Computed values

Compound & Symmetry & Case & Method & Remark & Result \\
\hline
gaseous Ge(SiH3)4 & - & name: tetrakis(silyl)germane & binary-encounter-Bethe (BEB) theory on Hartree-Fock orbitals with an ωB97M-V threshold & not checked against measurements & k$_{iz}$ (Maxwellian, T$_{e}$ = 2 eV) 8.5e-16 m³/s; k$_{iz}$ (Maxwellian, T$_{e}$ = 3 eV) 6.3e-15 m³/s; k$_{iz}$ (Maxwellian, T$_{e}$ = 5 eV) 3.8e-14 m³/s; k$_{iz}$ (Maxwellian, T$_{e}$ = 10 eV) 1.8e-13 m³/s \\
CuAu & P4/mmm & coherent twin interface on the (111) plane & r2SCAN meta-GGA & rough & expansion normal to the fault plane 0.01 Å \\
pyrite-type RhTe$_{2}$ & - & r2SCAN-relaxed structure & r²SCAN+SOC & - & average Fermi velocity 4.57 ×10⁵ m/s \\
amorphous InGaZnO$_{4}$ generated with a cooling rate of 270 K/ps & - & O atom (bonded to 1 In, 1 Ga and 1 Zn at 1.86 to 2.04 Å), sample 5, generated by quenching, no defect introduced & HSE06 on r²SCAN geometries & such values missed their lab check; a learned potential made the glass & ¹⁷O quadrupole coupling C_Q (eQV_zz/h) 4.73 MHz \\
F-covered Mo(110) (0.9 F atoms per nm² on the terrace) & - & etch step *MoF + *F → MoF2(g) (the Mo is an adatom, and takes F from the terrace), 1.12 nm² surface cell & r²SCAN+rVV10 & - & atomic charge of the reacting F atom at the transition state from Bader analysis -0.75 e \\
monoclinic (P21/c) HfO2 with Y on 12.5% of the cation sites and compensating vacancies on 3.12% of the O sites, with the dopants clustered on neighbouring sites & - & no external stress, supercell composition Hf$_{28}$Y$_{4}$O$_{62}$ & r²SCAN+rVV10 & - & mean net Bader charge of Y 2.23 e; mean net Bader charge of Hf 2.72 e; mean net Bader charge of O -1.37 e \\
vacuum-separated Hf$_{0.5}$Zr$_{0.5}$O$_{2}$ (001) slab containing 6 cation planes and constructed from the tetragonal structure (space group P42/nmc) & - & orientation given in the axes of a 3.6 × 3.6 × 5.2 Å cell, Hf planes alternating with Zr planes, 2 HCl per surface, in-plane cell area 26 Å² & r²SCAN on r²SCAN+rVV10 geometries & not checked against measurements; sensitive to the arrangement of H & abs. face-to-face vacuum-level offset 0.00 eV \\
Ge dangling bond (backed by two O and one Ge) with added H near the interface of GeO2 on Ge(001) (model 2) & - & 1.2 Å into the a-GeO$_{2}$ from interface 1 & HSE06 hybrid DFT & one site in one model; a lower structure may be missing; not checked against measurements & energy required to remove the H atom to a free neutral atom at fixed defect charge 0 3.23 eV; energy gained on binding a free hydrogen atom when the Fermi level lies at the valence band maximum of germanium 2.61 eV; hydrogen binding energy referenced to the free atom for a Fermi level in the middle of the germanium band gap (positive when bound) 2.95 eV; binding energy relative to an isolated H atom with the Fermi level at the Ge conduction band minimum (positive = bound) 2.94 eV \\